DFT results

Task: estimate the r2SCAN meta-GGA result for the (110) surface of Y2IrAlH12 in I-42d.
Answer: surface energy 0.52 J m-2

Task: estimate the r²SCAN+rVV10 result for orthorhombic ordered Cd0.5Zn0.5As2(0 1 0) in F222.
Answer: surface energy 0.78 J m-2

Task: estimate the r2SCAN meta-GGA result for monoclinic Au5ZrSc4(5 3 0) in C2/m.
Answer: surface energy 1.36 J m-2

Q: What does r²SCAN+rVV10 give for the (100) surface of CdAsP in I212121?
A: The surface energy is 0.75 J m-2.

Q: What does r2SCAN meta-GGA give for trigonal Cu2Y7P3S5(0001) in P3m1?
A: The surface energy is 0.65 J m-2.

Q: What does r2SCAN meta-GGA give for tetragonal Zr12CrAlN16(1 1 0) in P4/mmm?
A: The surface energy is 1.49 J m-2.

Task: estimate the r2SCAN meta-GGA result for the (115) surface of Zr4Si7 in P-4m2.
Answer: surface energy 1.62 J m-2

Task: estimate the r²SCAN+rVV10 result for orthorhombic ordered In0.25Ga0.75S(0 0 1) in Pnma.
Answer: surface energy 0.55 J m-2

Task: estimate the r2SCAN meta-GGA result for hexagonal Ti2Zr(21-31) in P6/mmm.
Answer: surface energy 2.01 J m-2

Task: estimate the r2SCAN meta-GGA result for tetragonal AlGaMgSiN4(1 0 1) in I-4.
Answer: surface energy 2.82 J m-2

Q: What does r2SCAN meta-GGA give for tetragonal ordered IrGa0.75Al0.25(1 0 3) in P4/mmm?
A: The surface energy is 1.48 J m-2.

Task: estimate the r2SCAN meta-GGA result for tetragonal Cu2SCl(0 0 1) in P-4m2.
Answer: surface energy 0.32 J m-2